Calculated properties

The (110) surface of RbAuSeS2 (C2/c) (10.9 Å film) was studied in r2SCAN, where its E_vac − E_VBM equals 5.39 eV. Within r2SCAN, a (010)-oriented AgCuSnTe₃ surface (P2₁/m) (slab thickness = 4.3 Å) is found to have an E_vac − E_VBM of 4.68 eV. Within vdW-DF-cx, a neutral Li interstitial in Na2Li2ZrO4 (C2/m) (27-atom cell, from the pure elements) (remark: doubtful: it includes the strain energy of another functional's geometry) is found to have a formation energy of 1.74 eV. Within MACE-MPA-0 (machine-learned potential), the (101) surface of MnAu4Ag (P4/mmm) (9.4 Å film) (remark: not the ground state) is found to have a γ_surf of 1.01 J/m^2.